At the ωB97X-D3(BJ) level, the entrance-channel complex of the gas-phase Hf(CH3)3F + Al(CH3)3 → Hf(CH3)4 + Al(CH3)2F exchange reaction (calculated as a singlet) shows a C-Al Mayer bond order (additional bond between the two reactants) of 0.75 and a total Hirshfeld charge on the first reactant's atoms of -0.08 e.